With r2SCAN+U, we obtain for Cs13Fe4O17 (I4, tetragonal) a maximum local magnetic moment of 2.28 μB, a magnetisation μ_0M of 0.16 T, an absolute DOS spin polarization at E_F of 100 % and a FM stabilisation energy against the most favourable competing order of 10 meV per magnetic atom.
With r2SCAN meta-GGA, we obtain for BaRh2B2 (I4/mmm) a formation energy of -0.58 eV per atom.
Calculations on SrLuCuSe3 (Cmcm, orthorhombic) with r2SCAN meta-GGA yield a D_calc of 6.54 g/cc, a formation energy with respect to competing phases of -31 meV atom⁻¹ and an E_coh of 4.68 eV per atom.
With r2SCAN meta-GGA, we obtain for ScZrSn4 (I41md, tetragonal) a formation energy of -0.45 eV per atom.
Calculations on AgBiSe2 (Fd-3m) with r2SCAN+rVV10 yield a magnetization M of 0.00 μB/atom.
With DFT (PBE), we obtain for iron(III) oxybromide (I212121, orthorhombic) a mean atomic volume of 29.1 Å³/atom.
Calculations on Gd2NiZn3 (Pmc21) with DFT (PBE) yield a magnetization M of 0.00 μB/atom.
Calculations on Zn3Fe9O16 (P-4m2, tetragonal) with r2SCAN+U yield a maximum local magnetic moment of 4.01 μB, a magnetisation μ_0M of 0.00 T and a FM stabilisation energy against the most favourable competing order of -39 meV per magnetic atom.